Simulation summary

Crystal  Symmetry  Case  Functional  Remark  ¹⁷⁷Hf isotropic hyperfine parameter a_iso [MHz]  ¹⁷⁷Hf dipolar HFC A_dip (A∥ = A_iso + 2A_dip) [MHz]
monoclinic HfO2  P21/c  Ir on Hf's site, charge 0, spin 1/2, about C1 symmetry, nucleus: Hf with 7 O at 2.05 to 2.29 Å, 3.35 Å from the atom with the most spin  DD-PBE0 on HSE06 geometries  hardly checked against measurements for such a metal; the isotropic part lacks core polarization  12.2  0.82